Simulation summary

crystal	space group	functional	remark	formation energy from the elements [eV atom⁻¹]
Be4ZnCd3S2Te6	Fmm2	HSE06	-	-0.54
tantalum arsenide Ta3As	I-4	r2SCAN+SOC	doubtful: it includes the strain energy of another functional's geometry	-0.40
AgIn3Sb2Te2	P-4m2	HSE06	-	-0.31
La4PdPt7Ag2Ga6	I-42m	HSE06	doubtful: it includes the strain energy of another functional's geometry	-0.98
rubidium cobalt hydride Rb3CoH6	Fm-3m	PBEsol	-	-0.25
hafnium titanium vanadium oxide Hf2TiVO8	Imm2	LDA	doubtful: it includes the strain energy of another functional's geometry	-3.41
intermetallic Y2Pt2In3	C2/m	r2SCAN	-	-0.92
intermetallic Hf2CuGa	Fm-3m	mBEEF	doubtful: it includes the strain energy of another functional's geometry	-0.33
Sc3Pt2Sn3	P-62m	HSE06	doubtful: it includes the strain energy of another functional's geometry	-1.02
Zr4AsSeS4	Cm	PBEsol	-	-1.51
intermetallic Zr3Pd2NiAl3	P-62m	LDA	doubtful: it includes the strain energy of another functional's geometry	-0.75
ordered In0.25Al0.75N	R3m	PBEsol	-	-1.00
Sc8InS4	I4/m	HSE06	doubtful: it includes the strain energy of another functional's geometry	-1.33
intermetallic Ba5Zn4Ga	P4/mmm	PBEsol	-	-0.17
Cs2RbKCd4P4	C2/m	HSE06	-	-0.37
cobalt germanide Co2Ge3	C2/c	r2SCAN	-	0.00
vanadium manganese tin silicide V2MnSn2Si4	C2	PBEsol	-	-0.14
Zn3BPO7	Cm	SevenNet-l3i5 (machine-learned potential)	-	-1.91
intermetallic Sr2IrIn2	C2/m	r2SCAN	-	-0.48
Ga2Al3P4As	Imm2	r2SCAN	-	-0.63
ordered Ta0.25Nb0.75N	Imm2	PBEsol	-	-1.38
Rh3CoRu4	P2/m	SevenNet-0 (machine-learned potential)	-	0.07
MgRh6SiAs3	P-6m2	r2SCAN-L	doubtful: it includes the strain energy of another functional's geometry	-0.58
MgZr3Ir2NiGa2	Amm2	HSE06	doubtful: it includes the strain energy of another functional's geometry	-0.80